Calculated properties

## LaPdGa2Si [Imm2]
DFT-r2SCAN results
atomic volume: 19 Å³ per atom

## (100) SrMg4Ga2 surface [Cmmm], 9.0 Å thick layer
DFT-HSE06 results
calculated band gap: 0.0 eV

## Sc4FeGa [C2/c], (110) surface, 12.5 Å film
DFT-HSE06 results
average DOS within approximately ±0.2 eV of the Fermi level: 0.668 states/eV per atom

## (010) Mg2Pb2Se3Te surface [P1], 8.3 Å thick layer
DFT-HSE06 results
calculated minimum direct band gap: 2.094 eV